DFT results

When a 2D sheet of SnGeSe₂ is calculated with revTPSS (remark: doubtful), the ionization energy is 4.53 eV.

When a 2D sheet of ReVS₄ is calculated with optB88-vdW, the ionization energy is 5.65 eV.

We ran GGA-PBEsol on a sheet of BiSBr (remark: doubtful: the k-points may have missed a band edge, or a crossing of bands) and found that its ionization energy is 6.69 eV.

We ran GGA-PBEsol on a 2D sheet of ZrNBr and found that its ionization energy is 6.25 eV.

When a 2D sheet of MoSTe is calculated with GGA-PBE (remark: doubtful), the ionization energy is 4.41 eV.

When a sheet of InAl2GaSe6 (+1.2% biaxial strain in its plane) is calculated with PBE+D3(BJ) (remark: doubtful), the ionization energy is 5.87 eV.

When a 2D sheet of Sc₂SSe₂ is calculated with GGA-PBEsol, the ionization energy is 6.28 eV.

When a 2D sheet of InTe is calculated with HSE06@PBE, the ionization energy is 5.77 eV.

When a 2D sheet of SnSe is calculated with LDA (remark: doubtful: the k-points may have missed a band edge, or a crossing of bands), the ionization energy is 4.31 eV.

When a 2D sheet of CdCaCl₄ (+1.5% uniaxial strain in its plane, at right angles to a shortest lattice vector) is calculated with HSE06, the ionization energy is 8.98 eV.

When a sheet of InS (on the lattice of InSe) is calculated with r²SCAN, the ionization energy is 5.91 eV.

We ran GGA-PBEsol on a sheet of CdTeMoO6 (+1.5% uniaxial strain in its plane, at right angles to a shortest lattice vector) and found that its ionization energy is 8.03 eV.

When a sheet of Sc2Se2Te is calculated with HSE06 (remark: doubtful), the ionization energy is 5.78 eV.

We ran PBE+D3 on a 2D sheet of Bi₂Te₃ and found that its ionization energy is 5.38 eV.

When a 2D sheet of W₂S₃Se is calculated with r²SCAN, the ionization energy is 5.73 eV.

We ran HSE06 on a 2D sheet of In₂TeSe (+1% uniaxial strain in its plane, at right angles to a shortest lattice vector) (remark: doubtful) and found that its ionization energy is 5.78 eV.

We ran HSE06 on a 2D sheet of TiF₃ (remark: doubtful: this k-mesh is coarse for a metal) and found that its ionization energy is 6.81 eV.

We ran revPBE+D3 on a 2D sheet of SnSb₂Te₄ (+1.5% biaxial strain in its plane) and found that its ionization energy is 4.75 eV.

We ran PBEsol+D3 on a sheet of AgBP2S6 (+0.75% biaxial strain in its plane) (remark: doubtful: it relaxed to a cell whose proportions differ from the given one's by over 8%) and found that its ionization energy is 5.47 eV.

We ran LDA on a 2D sheet of As₂Se₃ (-1.2% uniaxial strain along a shortest lattice vector) and found that its ionization energy is 5.20 eV.

We ran HSE06@PBE on a 2D sheet of Sn₃Se₄S₂ (+2% uniaxial strain in its plane, at right angles to a shortest lattice vector) and found that its ionization energy is 6.80 eV.

When a 2D sheet of Bi₃Sb₃SeS₂Te₆ (+1.6% biaxial strain in its plane) is calculated with LDA (remark: doubtful), the ionization energy is 5.28 eV.

We ran HSE03 on a sheet of Ga2Te2ClI (+3% biaxial strain in its plane) (remark: doubtful) and found that its ionization energy is 6.73 eV.

We ran HSE06 on a 2D sheet of GeSc₂Se₄ (remark: doubtful) and found that its ionization energy is 5.22 eV.

When a sheet of BiSbSe3 is calculated with GGA-PBE, the ionization energy is 5.64 eV.

We ran r²SCAN on a 2D sheet of Sb₄Se₅S (+0.8% uniaxial strain in its plane, at right angles to a shortest lattice vector) and found that its ionization energy is 5.87 eV.

When a 2D sheet of ZrHfP₂I₂ is calculated with r²SCAN (remark: doubtful), the ionization energy is 4.67 eV.

When a 2D sheet of HfS₂ is calculated with RPBE+SOC, the ionization energy is 6.19 eV.

When a sheet of Hf3SeS5 is calculated with GGA-PBEsol, the ionization energy is 6.12 eV.

We ran LDA on a 2D sheet of Al₂SeS (on the lattice of Ga2SeS) and found that its ionization energy is 6.02 eV.

We ran r2SCAN+rVV10 on a 2D sheet of ZrHf₂S₂Se₄ (+0.75% uniaxial strain in its plane, at right angles to a shortest lattice vector) (remark: doubtful) and found that its ionization energy is 6.13 eV.

When a 2D sheet of CuLiBr₂ is calculated with LDA, the ionization energy is 5.69 eV.